Calculated properties

Task: estimate the HSE06 result for the (La_Al–Cu_i) defect complex in sapphire (aluminium oxide) (charge +3, spin 1, about C1 symmetry, nucleus: Al with 6 O at 1.80 to 1.98 Å and 1 Cu at 2.27 Å, 2.27 Å from the atom with the most spin) (remark: the isotropic part lacks core polarization).
Answer: isotropic hyperfine parameter a for ²⁷Al -6.05 MHz and ²⁷Al anisotropic hyperfine constant b (A∥ = a + 2b) 0.63 MHz

Q: What does r2SCAN on HSE06 geometries give for the (Li_Al–H_i) defect complex in wurtzite aluminium nitride (charge 0, spin 1/2, about Cs symmetry, nucleus: Al with 4 N at 1.88 to 1.90 Å, 4.63 Å from the atom with the most spin, mean of 2 alike) (remark: the isotropic part lacks core polarization)?
A: The isotropic hyperfine parameter a for ²⁷Al is -0.53 MHz and the ²⁷Al anisotropic hyperfine constant b (A∥ = a + 2b) is 1.30 MHz.